DFT results

r2SCAN+rVV10 gives Tl2OBr2Cl2 [I4/mmm] a heat of formation of -0.56 eV/atom.

VASP (PBEsol) predicts that magnesium-doped GaSb with a dopant concentration of 10^17.4 cm⁻³, grown at 600 °C and anion share 0.5 has a log₁₀ of the free-hole density n_h in cm⁻³ of 19.39, a log₁₀ of the concentration of compensating charges in cm⁻³ of 14.08 and a dopant supersaturation of -0.526 eV.